Computed values

We ran HSE on a neutral vacant Se site (VSe) (site 2 of 3) in rhombohedral La$_8$P$_3$Se$_5$ [R$\bar{3}$m] (relative to the pure elements, supercell of 32 atoms) (remark: doubtful: it includes the strain energy of another functional's geometry) and found that its E$_f$ is 4.92 eV.
We ran r²SCAN on a neutral Sb antisite on the Cd site (SbCd) in tetragonal CdFRaSb [P4/nmm] (relative to the pure elements, supercell of 32 atoms) (remark: doubtful) and found that its E$_f$ is 1.90 eV.
When a neutral vacant La site (VLa) (next to 3 As, 1 S and 2 Te) in orthorhombic ordered La$_2$AsTe$_{0.5}$S$_{0.5}$ [Imma] (relative to the pure elements, supercell of 32 atoms) is calculated with AM05 (remark: doubtful: it includes the strain energy of another functional's geometry), the E$_f$ is 3.32 eV.
When a neutral Sn-on-Ag antisite (site 1 of 3) in Ag3In4Sn [P3m1] (32-atom cell, from the pure elements) is calculated with HSE (remark: doubtful: it includes the strain energy of another functional's geometry), the E$_f$ is 0.21 eV.
We ran GGA-PBEsol on a neutral Co-on-Zr antisite in ZrCo2Zn [Fm-3m] (32-atom cell, from the pure elements) and found that its E$_f$ is 2.18 eV.
We ran GGA-PBEsol on a neutral vacant Cl site (VCl) in tetragonal Bi$_2$ClO$_4$Tm [P4/mmm] (relative to the pure elements, supercell of 32 atoms) and found that its E$_f$ is 2.48 eV.
When a neutral Ba antisite on the Ca site (BaCa) in cubic ordered Ba$_{0.875}$Ca$_{0.125}$ [Fm$\bar{3}$m] (32-atom host supercell, Ba-rich regime) is calculated with GGA-PBEsol, the E$_f$ is 0.08 eV.
When a neutral H interstitial in WN [Pm-3m] (48-atom cell, N-rich) is calculated with r²SCAN, the E$_f$ is 0.54 eV.
We ran r²SCAN on a neutral vacant O site (VO) in cubic CsO$_6$Te$_2$ [Fd$\bar{3}$m] (relative to the pure elements, supercell of 36 atoms) (remark: doubtful) and found that its E$_f$ is 1.10 eV.
When a neutral Zr interstitial in BaZrIr [P4/nmm] (24-atom cell, from the pure elements) is calculated with PET-OMAD-S (machine-learned potential), the E$_f$ is 2.33 eV.
We ran r²SCAN on a neutral Te interstitial in Hg2Zn3Se2Te3 [Cm] (30-atom cell, from the pure elements) and found that its E$_f$ is 2.15 eV.
We ran r²SCAN+SOC on neutral interstitial H (H$_{i}$) in tetragonal B$_4$Ir$_4$La [P4$_2$/n] (relative to the pure elements, supercell of 36 atoms) (remark: doubtful: it includes the strain energy of another functional's geometry) and found that its E$_f$ is 0.79 eV.
When a neutral vacant Mo site (VMo) (next to 8 Mo) in tetragonal Mo$_8$Ru [I4/mmm] (27-atom host supercell, Ru-rich regime) is calculated with HSE (remark: doubtful: it includes the strain energy of another functional's geometry), the E$_f$ is 3.08 eV.
We ran SevenNet-0 (machine-learned potential) on a neutral vacant Sc site (VSc) (site 1 of 2) in trigonal Al$_2$GaN$_6$Sc$_3$ [P$\bar{3}$m1] (relative to the pure elements, supercell of 48 atoms) and found that its E$_f$ is 7.04 eV.
When a neutral vacant O site (VO) (site 1 of 3) in tetragonal Ba$_4$C$_2$CuNaO$_{10}$ [I$\bar{4}$2m] (relative to the pure elements, supercell of 36 atoms) is calculated with rev-vdW-DF2 (remark: doubtful: it includes the strain energy of another functional's geometry), the E$_f$ is 4.88 eV.
When a neutral In vacancy (site 4 of 6) in In6GaPAs6 [P1] (42-atom cell, from the pure elements) is calculated with SOGGA11 (remark: doubtful: it includes the strain energy of another functional's geometry), the E$_f$ is 3.54 eV.